Within r2SCAN+rVV10, a surface Mg atom (bonded to 5 O; 2.2 Å below the adsorbate-free surface's top heavy atom) beside intact adsorbed Mo(CO)6 on bare MgO(100) (coverage 0.71 per nm²) (remark: a bond of the surface opens) is found to have a minimum Mg–O bond length of 2.04 Å and a longest Mg–O bond length of 2.07 Å.